Computed values

With DFT-r2SCAN, we obtain for BaYGaTaN$_{3}$ (No. 63) a calculated band gap of 0.00 eV.